Compound; Space group; Case; Method; Remark; Ionization energy [eV]
Al2PAs; R3m; (11-20) surface, 5.9 Å film; WC; -; 5.55
ordered PtS₀.₅Se₁.₅; -; nanosheet; TPSS; doubtful; 6.00
chalcopyrite CuGaSe2; I-42d; (110) surface, 8.0 Å film; r²SCAN; -; 5.32
(001)-oriented SnOS surface; P2₁3; slab thickness = 5.7 Å; GGA-PBEsol; -; 6.01